Simulation summary

Compound	Space group	Case	Method	Mean density of states in a window of roughly ±0.2 eV centred on EF [states/eV per atom]
Pd2NiSn	P4/nmm	-	vdW-DF-C09	0.444
Zr2CoSb	P21/m	-	HISS	0.416
Al3Ir7	C2/m, No. 12	+2% biaxial strain in the (010) plane, other dimensions held	optB88-vdW	0.600
MoWO6	P4/mmm, No. 123	at 5 GPa	PBEsol	0.173